First-principles data

When Zn₃Al₂Ge₃As₈ in I-43m is calculated with a learned potential, on slabs that it relaxed and DFT didn't, the average surface energy of the equilibrium crystal shape from slabs relaxed with a machine-learned potential rather than DFT is 0.88 J/m2, the Wulff area fraction of the main facet family from slabs relaxed with a machine-learning potential but not with DFT is 55 %, the equilibrium crystal shape (ECS) flatness (slabs relaxed by ML potential, not DFT) is 1, the elongation of the Wulff construction from slabs optimized with a machine learning interatomic potential but not with DFT is 1 and the equilibrium morphology sphericity (slabs optimised by ML potential, not by DFT) is 0.96.

We ran a learned potential, on slabs that it relaxed and DFT didn't on K3BeF5 in I4/mcm and found that its average surface energy of the equilibrium crystal shape from slabs relaxed with a machine-learned potential rather than DFT is 0.43 J/m2, its Wulff area fraction of the main facet family from slabs relaxed with a machine-learning potential but not with DFT is 46 %, its equilibrium crystal shape (ECS) flatness (slabs relaxed by ML potential, not DFT) is 1, its elongation of the Wulff construction from slabs optimized with a machine learning interatomic potential but not with DFT is 1.17 and its equilibrium morphology sphericity (slabs optimised by ML potential, not by DFT) is 0.93.

When BaZrSn in P4/nmm is calculated with a learned potential, on slabs that it relaxed and DFT didn't, the average surface energy of the equilibrium crystal shape from slabs relaxed with a machine-learned potential rather than DFT is 0.54 J/m2, the Wulff area fraction of the main facet family from slabs relaxed with a machine-learning potential but not with DFT is 60 %, the equilibrium crystal shape (ECS) flatness (slabs relaxed by ML potential, not DFT) is 3.02, the elongation of the Wulff construction from slabs optimized with a machine learning interatomic potential but not with DFT is 1 and the equilibrium morphology sphericity (slabs optimised by ML potential, not by DFT) is 0.75.

We ran a learned potential, on slabs that it relaxed and DFT didn't on LaZr₂Si in P4₂/n and found that its average surface energy of the equilibrium crystal shape from slabs relaxed with a machine-learned potential rather than DFT is 1.33 J/m2, its Wulff area fraction of the main facet family from slabs relaxed with a machine-learning potential but not with DFT is 45 %, its equilibrium crystal shape (ECS) flatness (slabs relaxed by ML potential, not DFT) is 1, its elongation of the Wulff construction from slabs optimized with a machine learning interatomic potential but not with DFT is 1.18 and its equilibrium morphology sphericity (slabs optimised by ML potential, not by DFT) is 0.94.

We ran a learned potential, on slabs that it relaxed and DFT didn't on PbS in C2/m and found that its average surface energy of the equilibrium crystal shape from slabs relaxed with a machine-learned potential rather than DFT is 0.21 J/m2, its Wulff area fraction of the main facet family from slabs relaxed with a machine-learning potential but not with DFT is 44 %, its equilibrium crystal shape (ECS) flatness (slabs relaxed by ML potential, not DFT) is 2.27, its elongation of the Wulff construction from slabs optimized with a machine learning interatomic potential but not with DFT is 1.16 and its equilibrium morphology sphericity (slabs optimised by ML potential, not by DFT) is 0.77.

When Zr₇Se₁₂S₂ in P-3 is calculated with a learned potential, on slabs that it relaxed and DFT didn't, the average surface energy of the equilibrium crystal shape from slabs relaxed with a machine-learned potential rather than DFT is 0.36 J/m2, the Wulff area fraction of the main facet family from slabs relaxed with a machine-learning potential but not with DFT is 64 %, the equilibrium crystal shape (ECS) flatness (slabs relaxed by ML potential, not DFT) is 4.13, the elongation of the Wulff construction from slabs optimized with a machine learning interatomic potential but not with DFT is 1 and the equilibrium morphology sphericity (slabs optimised by ML potential, not by DFT) is 0.68.

We ran a learned potential, on slabs that it relaxed and DFT didn't on Ge5O8 in P21/c and found that its average surface energy of the equilibrium crystal shape from slabs relaxed with a machine-learned potential rather than DFT is 0.39 J/m2, its Wulff area fraction of the main facet family from slabs relaxed with a machine-learning potential but not with DFT is 73 %, its equilibrium crystal shape (ECS) flatness (slabs relaxed by ML potential, not DFT) is 4.67, its elongation of the Wulff construction from slabs optimized with a machine learning interatomic potential but not with DFT is 1.28 and its equilibrium morphology sphericity (slabs optimised by ML potential, not by DFT) is 0.60.

We ran a learned potential, on slabs that it relaxed and DFT didn't on Li₂CuSbSe₄ in I-42m and found that its average surface energy of the equilibrium crystal shape from slabs relaxed with a machine-learned potential rather than DFT is 0.43 J/m2, its Wulff area fraction of the main facet family from slabs relaxed with a machine-learning potential but not with DFT is 76 %, its equilibrium crystal shape (ECS) flatness (slabs relaxed by ML potential, not DFT) is 1, its elongation of the Wulff construction from slabs optimized with a machine learning interatomic potential but not with DFT is 1.19 and its equilibrium morphology sphericity (slabs optimised by ML potential, not by DFT) is 0.91.